Computed values

| crystal | case | theory | remark | result |
|---|---|---|---|---|
| formation of Hacac* and Rh(acac)* from Rh(acac)2* and H* on Rh(100) | Hacac: acetylacetone (enol), acac: acetylacetonate | harmonic transition-state theory on RPBE//rev-vdW-DF2 | the saddle is only one stage's, and another may be higher; DFT didn't follow the whole path | log10 of the forward rate constant in s⁻¹ at 200 °C, per site at unit coverages 4.2; log10 of the forward rate constant in s⁻¹ at 300 °C, per site at unit coverages 5.8; log10 of the forward rate constant in s⁻¹ at 400 °C, per site at unit coverages 7.0; log10(k_rev/s⁻¹) at 300 °C, per site at unit coverages 3.0 |
| CO loss from adsorbed Ir(hfac)(CO)₂, Ir(hfac)(CO)₂* → Ir(hfac)(CO)* + CO*, on Ir(211) at an O precoverage of 7.7 nm⁻² | 1.82 nm² cell, hfac: hexafluoroacetylacetonate | harmonic transition-state theory on optB88-vdW//rev-vdW-DF2 | the same calculation in rev-vdW-DF2 missed its lab check on clean surfaces' barriers; the barrier may be far too high, as the path may not begin at the reactant's lowest pose; may be too fast, as any rise to the separated fragments isn't counted | log10 of the forward rate coefficient in s⁻¹ at 200 °C 3.9; log10 of the forward rate coefficient in s⁻¹ at 300 °C 5.6; log10 of the forward rate coefficient in s⁻¹ at 400 °C 6.8; log10(reaction probability per collision from the gas) at 300 °C, site blocking by the layer ignored -0.1 |
| cleavage of CH₃CH₂I* into C₂H₅* and I* on the (0001) face of ruthenium predosed with 1.9 chd per square nanometre | 1.59 nm² cell, chd: 1,3-cyclohexadiene | harmonic transition-state theory on optB88-vdW//rev-vdW-DF2 | the same calculation in rev-vdW-DF2 missed its lab check on clean surfaces' barriers; further bonds break past the saddle | log10 of the forward rate coefficient in s⁻¹ at 200 °C 11.8; log10 of the forward rate coefficient in s⁻¹ at 300 °C 12.0; log10 of the forward rate coefficient in s⁻¹ at 400 °C 12.1; log10(k_rev/s⁻¹) at 300 °C, per site at unit coverages -0.3 |
| CH₃CH₂I* → CH₂CH₂I* + H* on Mo(110) precovered with 1.8 CH₂CHCHCH₂/nm² | 1.12 nm² cell | harmonic transition-state theory on optB88-vdW//rev-vdW-DF2 | the same calculation in rev-vdW-DF2 missed its lab check on clean surfaces' barriers; the layer has a lower arrangement that the search missed; the saddle is mainly another motion than the bond's breaking; further bonds break past the saddle | log10 of the forward rate coefficient in s⁻¹ at 200 °C 11.9; log10 of the forward rate coefficient in s⁻¹ at 300 °C 12.1; log10 of the forward rate coefficient in s⁻¹ at 400 °C 12.3 |